According to PBEsol, AlB2-type yttrium diboride (r2SCAN structure) has a mean Fermi velocity vF of 6.33 ×10⁵ m/s.
At the HSE06 level, Pt2Si3 (P63/mmc) (r2SCAN structure) shows a mean Fermi velocity vF of 11.2 ×10⁵ m/s.
At the PBEsol level, NiAs2 (nickel diarsenide) (Pbca) (r2SCAN structure, axes a < b < c) shows a mean Fermi velocity vF of 4.07 ×10⁵ m/s.
At the HSE06 level, Y4Rh9Si5 (R-3m) (r2SCAN structure) shows a mean Fermi velocity vF of 5.21 ×10⁵ m/s.